DFT results

At the r2SCAN meta-GGA level, a neutral missing N atom (v(N)) (site 5 of 7) in triclinic CHf7N7Zr [P1] (32-atom cell, μi = μi(pure element)) (remark: doubtful: it includes the strain energy of another functional's geometry) shows a defect formation enthalpy ΔHf of 3.72 eV.